## Mn1 O2 Se3 U2 [I4/mmm, no. 139]
r²SCAN results
N(EF) with SOC: 0.34 per eV per atom

## La4IrSn3 intermetallic [Pmm2, no. 25]
r²SCAN results
unscreened Drude plasma energy: 2.31 eV
lowest of the three principal unscreened plasma energies: 1.97 eV
lowest plasmon excitation energy: 12.29 eV
solar absorptance αs (opaque): 50 %
visible light transmittance of a 10 nm film: 30 %
spectral width of the hyperbolic regime: 0.00 eV

## Hf2Ir3Pt3 intermetallic [Pmmm, no. 47]
r²SCAN results
mean Bader basin volume V_Bader of Hf: 11.1 Å3
mean Bader basin volume V_Bader of Ir: 17.1 Å3
mean Bader basin volume V_Bader of Pt: 17.2 Å3

## WMoCr [Amm2]
r²SCAN results
magnetic moment per atom: 0.00 μB per atom

## Ti4NbCo3 intermetallic [Pmmm, no. 47]
r²SCAN results
mean Bader effective charge QB of Ti: 1.16 e
mean Bader effective charge QB of Nb: -0.71 e
mean Bader effective charge QB of Co: -1.31 e

## KRhBeH6 (potassium rhodium beryllium hydride) [P312, no. 149]
r²SCAN results
average electron effective mass: 0.81 m₀

## YIrPdIn intermetallic [F-43m, no. 216]
r²SCAN results
elastic modulus c11: 147 GPa
elastic modulus c12: 132 GPa
elastic modulus c44: 55.4 GPa

## BaIrZn2Ga intermetallic [P4/mmm, no. 123]
r²SCAN results
Fermi-level density of states: 0.28 per eV per atom